Calculated properties

Ga2AlBSb4 in P3m1, no. 156 by DFT-PBEsol (remark: without LO-TO splitting) => top zone-centre optical mode 517 cm⁻¹
Heusler Co2MnSb in Fm-3m, no. 225, at p = 3 GPa by CHGNet 0.3.0 (machine-learned potential) (remark: without LO-TO splitting) => top zone-centre optical mode 153 cm⁻¹
RbNa4AuP2 in R-3m, no. 166 by PET-MAD-S 1.6+D3(BJ) (machine-learned potential) (remark: without LO-TO splitting) => top zone-centre optical mode 307 cm⁻¹
Ga2AlBP4 in P-42m, no. 111 by DFT (LDA) (remark: without LO-TO splitting) => top zone-centre optical mode 601 cm⁻¹
K2AcSbS4 in P2/m by DFT-r2SCAN (remark: without LO-TO splitting) => top zone-centre optical mode 262 cm⁻¹
CsTl2TaO4 in Cm by DFT-HSE06 (remark: without LO-TO splitting) => top zone-centre optical mode 863 cm⁻¹
Lu4Au3Li in P4/mmm, no. 123 by PET-OMat-S (machine-learned potential) (remark: without LO-TO splitting) => top zone-centre optical mode 332 cm⁻¹
zinc aluminum telluride in I-4, no. 82 by DFT-PBEsol (remark: without LO-TO splitting) => top zone-centre optical mode 324 cm⁻¹
BaTaNbO6 in Cm by DFT-r2SCAN (remark: without LO-TO splitting) => top zone-centre optical mode 850 cm⁻¹
MgZr3N in Pmmm, no. 47, [100] axis strained by -3.6%, remaining dimensions unchanged by DFT-HSE06 (remark: without LO-TO splitting) => top zone-centre optical mode 632 cm⁻¹
TiWSi in P4/nmm, no. 129 by DFT-PBEsol (remark: without LO-TO splitting) => top zone-centre optical mode 397 cm⁻¹
Ag2ZnSiS2Se2 in Fmm2, no. 42 by PET-OMAD-S (machine-learned potential) (remark: without LO-TO splitting) => top zone-centre optical mode 460 cm⁻¹